We ran r2SCAN+rVV10 with HSE06 band edges on the cubic InSb (100)/cubic PbTe (100) interface and found that its valence band offset of InSb with respect to PbTe is 0.503 eV and its conduction band offset of InSb with respect to PbTe is 0.206 eV.
We ran r2SCAN+rVV10 on Fm-3m ScSe(100) on Cmc21 Bi2GeO5(100) and found that its d$_{min}$ (film–substrate) is 1.99 Å and its dipole potential step across the interface is -2.71 eV.
We ran r2SCAN+rVV10 with HSE06 band edges on I-4 Hg2GeSe4(001) on F-43m GaAs(100) and found that its valence band offset of Hg$_{2}$GeSe$_{4}$ with respect to GaAs is -1.49 eV and its conduction band offset of Hg$_{2}$GeSe$_{4}$ with respect to GaAs is -1.67 eV.
We ran r2SCAN+rVV10 on Fd-3m C(111) on P-3m1 SnSe2(0001) and found that its d$_{min}$ (film–substrate) is 2.05 Å.
When a tetragonal AlGaAs$_{2}$ (100) [zincblende (110)]/tetragonal CdSnP$_{2}$ (110) stack is calculated with r2SCAN+rVV10, the work of separation is 1.83 J/m2, the d$_{min}$ (film–substrate) is 2.34 Å and the dipole potential step across the interface is -0.0283 eV.
When bilayer Nb2GeTe4 is calculated with r2SCAN+rVV10 (remark: this method failed a lab check: work of separation), the work of separation is 0.315 J/m2.
We ran r2SCAN+rVV10 with HSE06 band edges on Cmcm YSi(010) on P41212 TeO2(101), fit 2 (remark: this method failed a lab check: a barrier's change between two metals on one substrate) and found that its Schottky barrier Φ$_{n}$ is 1.01 eV and its Schottky barrier Φ$_{p}$ is 3.11 eV.
We ran r2SCAN+rVV10 on a cubic KCl (100)/monoclinic TaON (100) stack and found that its work of separation is 0.374 J/m2, its d$_{min}$ (film–substrate) is 2.57 Å and its dipole potential step across the interface is -1.19 eV.
When the In$_{0.125}$Al$_{0.875}$As$_{0.875}$P$_{0.125}$/AlAs interface, (001) orientation, at the in-plane lattice constant of AlAs$_{0.9375}$Sb$_{0.0625}$ is calculated with HSE06+SOC, the conduction band offset of AlAs with respect to In$_{0.125}$Al$_{0.875}$As$_{0.875}$P$_{0.125}$ is -0.0219 eV, the valence band offset of In$_{0.125}$Al$_{0.875}$As$_{0.875}$P$_{0.125}$ with respect to AlAs is 0.0343 eV, the calculated energy gap of In$_{0.125}$Al$_{0.875}$As$_{0.875}$P$_{0.125}$ is 1.93 eV and the calculated energy gap of AlAs is 1.95 eV.
When a tetragonal Mo$_{2}$N (001)/cubic CdSe (100) stack is calculated with r2SCAN+rVV10 (remark: this method failed a lab check: work of separation), the work of separation is 1.93 J/m2.
We ran r²SCAN on Sc$_{8}$ZrN$_{6}$ (C2/m) and found that its density ρ is 4.20 g cm⁻³, its energy relative to competing phases is 54 meV per atom, its cohesive energy E$_{c}$ is 6.15 eV per atom and its total DOS at the Fermi energy is 0.44 per eV per atom.
We ran r²SCAN on antiperovskite Sc$_{3}$InN and found that its E$_{form}$ is -1.27 eV per atom.
When an orthorhombic BaTiO$_{3}$ (010)/cubic Sc$_{4}$C$_{3}$ (110) stack is calculated with r2SCAN+rVV10, the d$_{min}$ (film–substrate) is 1.92 Å.
We ran r2SCAN+rVV10 on the Ca-terminated CaTiO$_{3}$ (010)/Cr (110) interface (remark: this method failed a lab check: a work of adhesion's change between two substrates) and found that its work of separation is 1.34 J/m2, its W$_{adh}$ (upper limit 2 × metal surface energy) is 1.34 J/m2 and its contact angle (CA) is 125 deg.
When gallium(III) phosphate (GaPO$_{4}$) (C222$_{1}$) is calculated with HSE06 with spin-orbit coupling where it matters, at 300 K, the density of states effective mass for electrons m$_{de}$ with the HSE06 hybrid functional is 0.52 m_e.
When a cubic ScS (100) contact on trigonal PtS$_{2}$ (0001) is calculated with r2SCAN+rVV10 with HSE06 band edges (remark: this method failed a lab check: a barrier's change between two metals on one substrate), the Schottky barrier Φ$_{n}$ is 0.588 eV and the Schottky barrier Φ$_{p}$ is 0.611 eV.
We ran r2SCAN+rVV10 on a hexagonal WN (10$\bar{1}$0)/tetragonal Ba$_{2}$ZrO$_{4}$ (001) stack and found that its d$_{min}$ (film–substrate) is 2.02 Å and its dipole potential step across the interface is 4.42 eV.
When a GeSe/WSe$_{2}$ van der Waals heterostructure is calculated with HSE06 with r2SCAN's spin-orbit shift, the calculated energy gap of WSe$_{2}$ is 1.72 eV and the calculated energy gap of GeSe is 1.82 eV.
We ran r2SCAN+rVV10 with HSE06 band edges on a hexagonal NbN (10$\bar{1}$1) contact on orthorhombic Sb$_{2}$S$_{3}$ (100) (remark: this method failed a lab check: a barrier's change between two metals on one substrate) and found that its Schottky barrier Φ$_{n}$ is 0.179 eV and its Schottky barrier Φ$_{p}$ is 1.61 eV.
When the rhombohedral Ba$_{2}$PCl (0001)/hexagonal BaAgSb (0001) interface, lattice match 3 is calculated with r2SCAN+rVV10 with HSE06 band edges, the valence band offset of Ba$_{2}$PCl with respect to BaAgSb is -2.03 eV and the conduction band offset of Ba$_{2}$PCl with respect to BaAgSb is -0.572 eV.
When a W$_{0.25}$Mo$_{0.75}$Se$_{2}$/SnSe$_{2}$ van der Waals heterostructure is calculated with HSE06 with r2SCAN's spin-orbit shift, the calculated energy gap of SnSe$_{2}$ is 1.45 eV and the calculated energy gap of W0.25Mo0.75Se2 is 1.78 eV.
We ran r2SCAN+rVV10 on a monoclinic Pt$_{5}$Se$_{4}$ (001)/cubic Nb$_{3}$Au (110) stack and found that its work of separation is 3.39 J/m2, its d$_{min}$ (film–substrate) is 2.52 Å and its ΔΦ (Pt$_{5}$Se$_{4}$ relative to Nb$_{3}$Au) is 1.02 eV.
We ran r2SCAN+rVV10 with HSE06 band edges on the cubic GeTe (100)/hexagonal SrAgP (10$\bar{1}$4) interface, lattice match 3 and found that its valence band offset of GeTe with respect to SrAgP is -0.363 eV and its conduction band offset of GeTe with respect to SrAgP is -1.02 eV.
When a TiSi$_{2}$ (010) (Cmcm)/tetragonal IrO$_{2}$ (110) stack, lattice match 2 is calculated with r2SCAN+rVV10, the work of separation is 3.62 J/m2, the d$_{min}$ (film–substrate) is 1.79 Å and the ΔΦ (TiSi$_{2}$ relative to IrO$_{2}$) is -2.01 eV.
We ran PBEsol on Ti$_{3}$Ge$_{2}$ (P4/mbm) (partner: MgO(001), face: (1 0 0)) and found that its interfacial adhesion work W$_{adh}$ with MgO(001) (GGA-PBEsol) is 1.19 J/m2 and its wetting ratio with the (001) surface of MgO calculated using the PBEsol functional is 0.28.
When a tetragonal AgLaOS (001)/rhombohedral MgCN$_{2}$ (01$\bar{1}$2) stack is calculated with r2SCAN+rVV10, the work of separation is 0.721 J/m2, the d$_{min}$ (film–substrate) is 2.31 Å and the dipole potential step across the interface is -0.342 eV.
When a LaOI/SbI$_{3}$ van der Waals heterostructure is calculated with HSE06 with r2SCAN's spin-orbit shift, the calculated energy gap of SbI$_{3}$ is 2.42 eV and the calculated energy gap of LaOI is 4.50 eV.
We ran r2SCAN+rVV10 on a rhombohedral MgCN$_{2}$ (01$\bar{1}$2)/tetragonal Ca$_{4}$Sb$_{2}$O (001) stack and found that its work of separation is 0.473 J/m2, its d$_{min}$ (film–substrate) is 2.51 Å and its dipole potential step across the interface is -0.826 eV.
We ran r2SCAN+rVV10 on a rhombohedral Ga$_{2}$O$_{3}$ (01$\bar{1}$2)/orthorhombic MgSiN$_{2}$ (010) stack and found that its work of separation is 3.45 J/m2, its d$_{min}$ (film–substrate) is 1.68 Å and its dipole potential step across the interface is 0.736 eV.
We ran r2SCAN+rVV10 with HSE06 band edges on the monoclinic AlWO$_{4}$ (20$\bar{1}$)/orthorhombic MgB$_{7}$ (011) interface and found that its valence band offset of AlWO$_{4}$ with respect to MgB$_{7}$ is -0.922 eV and its conduction band offset of AlWO$_{4}$ with respect to MgB$_{7}$ is -0.745 eV.
We ran r2SCAN+rVV10 with HSE06 band edges on the cubic Si (110)/orthorhombic YAlO$_{3}$ (001) interface and found that its valence band offset of Si with respect to YAlO$_{3}$ is 4.53 eV and its conduction band offset of Si with respect to YAlO$_{3}$ is -1.71 eV.
When a cubic Na (110)/orthorhombic ZrSi$_{2}$ (021) stack, lattice match 2 is calculated with r2SCAN+rVV10, the work of separation is 1.29 J/m2, the d$_{min}$ (film–substrate) is 2.83 Å and the ΔΦ (Na relative to ZrSi$_{2}$) is -1.95 eV.